Simulation summary

| compound | case | method | remark | Rice-Wang change in cleavage work per impurity atom (negative when embrittling), impurity left on the Ru side of the cleaved interface [eV] |
|---|---|---|---|---|
| interstitial O at the coincidence interface of B20 CoSi(001) with Ru(0001) | one solute atom per 0.96 nm², matched at 5:15 surface cells, rotated by 11.6°, Ru strained by 2.5% and -1.4% | RPBE | the same calculation in r2SCAN missed its lab check; an idealized interface, with no sites tried inside the Ru; the interface was relaxed in a higher electronic state; the host has moments that may be an artifact; the conductor would break within itself first | -2.34 |